Computed values

When magnesium niobium nitride (MgNb4N4) [#166] is calculated with DFT (r2SCAN), the formation energy from the elements is -1.16 eV per atom.

We ran DFT (r2SCAN) on Ba4Zr(PO4)4 [#166] and found that its mean atomic volume is 14.7 Å³ per atom.

We ran DFT (r2SCAN) on Be3MoN4 [Pmn21] and found that its K0 is 191 GPa.

When Ta4C3P [P63/mmc] is calculated with r²SCAN+rVV10, with independent particles, the 193 nm k value of the film is 2.01 and the thin-film refractive index (n) at λ = 193 nm is 2.14.

When Zr4O5F [#111] is calculated with DFT (r2SCAN), the magnetic moment per atom is 0.00 μ_B/atom.

We ran DFT (r2SCAN) on calcium zinc aluminum germanide (CaZnAlGe2) [#156] (spin-orbit: if heavy) and found that its logarithmic average phonon frequency ω_log in r2SCAN, including any spin-orbit correction is 12.8 meV, its clean-limit London penetration depth is 62 nm, its r2SCAN superconducting coherence length in the clean limit, including any spin-orbit correction is 2689 nm and its electron–phonon coupling constant times mean square phonon energy (r2SCAN, including any spin–orbit correction) is 123 meV².

When TaOI3 [#12] is calculated with hybrid DFT (HSE06), the computed smallest direct band-gap energy Eg,dir is 1.81 eV.

We ran DFT (r2SCAN) on the (210) surface of NiZnAl4 [P4/nbm] (no spin) and found that its work function φ is 4.28 eV.

When calcium bismuth sulfide (CaBi6S4) [#164] is calculated with DFT (r2SCAN), the theoretical density is 7.09 g cm⁻³, the formation energy ΔEcp relative to the most competing phases is 46 meV per atom, the cohesion energy is 3.10 eV per atom and the DOS at EF is 0.11 per eV per atom.

We ran r²SCAN+rVV10 on the (10-17) surface of LiBiSe2 [R-3m] and found that its surface energy σ is 0.45 J m-2.

We ran DFT (r2SCAN) on the Al5CN4(11-23) surface [#160] and found that its surface energy σ is 2.12 J m-2.

We ran r²SCAN+U on Ag2Ni3Mn3FePd(PO4)6 [#5] and found that its K0 is 130 GPa.

We ran DFT (r2SCAN) on tantalum vanadium iridium silicide (TaVIr2Si2) [#115] and found that its mean atomic volume is 16.4 Å³ per atom.

When Ca7(CN2)3F8 [#166] is calculated with r²SCANh, the computed E_gap is 4.71 eV.

When AlO2H [#166] is calculated with DFT (r2SCAN), the formation energy from the elements is -2.46 eV per atom. When AlO2H (boehmite, Cmcm) is measured, the formation enthalpy is -985.3 kJ/mol (298.15 K).

We ran DFT (r2SCAN) on intermetallic W5Re3 [#115] and found that its shear modulus G is 151 GPa and its E is 396 GPa.

When Ba2LaAuO6 [C2/m] (element: Au) is calculated with r²SCAN, harmonic, the lowest Γ-point optical phonon frequency (r2SCAN, negative if imaginary) is 33 cm⁻¹, the highest Γ-point phonon frequency without LO-TO splitting (r2SCAN) is 687 cm⁻¹, the r2SCAN frequency of the softest cell-doubling mode (imaginary shown as negative) is 42 cm⁻¹, the largest imaginary phonon frequency (r2SCAN, given as negative, 0 if none) is 0 cm⁻¹, the max. phonon freq. (r2SCAN) is 720 cm⁻¹ and the r²SCAN mean phonon frequency is 276 cm⁻¹.

When zeta-V2O5 [C2/m] is calculated with r²SCAN+U, the K0 is 64 GPa. Experiment gives V2O5 (Pmmn) a bulk modulus of 50 GPa.

When Tl4SrTe3 [I4/mcm] (temperature: 600, bands: hse06, carriers: holes, doping: 19) is calculated with AMSET without the carriers' screening of phonons (r²SCAN's bands fitted to HSE06's, with spin-orbit coupling), the hole mobility at 600 K (AMSET) is 46 cm² V⁻¹ s⁻¹, the AMSET-calculated p-type mobility at 600 K along the axis with the second-highest mobility is 41 cm² V⁻¹ s⁻¹, the ratio of POP to total scattering rate for holes in the pristine crystal at T = 600 K is 99 %, the intrinsic hole–polar-phonon scattering rate at 600 K is 152.9 per ps, the μp from AMSET at 600 K and 10¹⁹ holes/cm³ is 40 cm² V⁻¹ s⁻¹ and the σ (p = 10¹⁹ cm⁻³, 600 K, AMSET) is 64 S/cm.

When titanium nitride (Ti8N7) [#69] is calculated with DFT (r2SCAN), the magnetic moment per atom is 0.00 μ_B/atom.

We ran DFT (r2SCAN) on LaBiTeO6 [P212121] and found that its magnetic moment per atom is 0.00 μ_B/atom.

When the (10-1) surface of PdSiSe3 [C2/m] is calculated with r²SCAN+rVV10, the surface energy σ is 0.18 J m-2.

We ran DFT (r2SCAN) on Ta3Nb3Sn2 [Pmm2] and found that its K0 is 182 GPa.

We ran DFT (r2SCAN) on hafnium titanium nitride (HfTi3N) [#31] and found that its magnetic moment per atom is 0.00 μ_B/atom.